| formula | case | functional | remark | O 1s BE shift (initial state only) vs. mean O BE of the defect-free film [eV] | initial-state chemical shift of the O 1s XPS binding energy from the same atom's defect-free value [eV] |
|---|---|---|---|---|---|
| amorphous InGaZnO4 quenched at 3 K/ps | O atom (bonded to 1 In, 1 Ga and 2 Zn; 2.98 Å from the defect) at an O vacancy (charge +2; the missing O was bonded to 1 In, 1 Ga and 2 Zn; nearest metals Zn at 2.1 Å, Zn at 2.2 Å, Ga at 2.2 Å, In at 2.3 Å and Ga at 2.9 Å) | r²SCAN | not checked against measurements; a learned potential made the glass; without the cell's charged background, about 0.2 eV higher per unit of positive charge; with the core hole its sign may differ | 0.35 | -0.07 |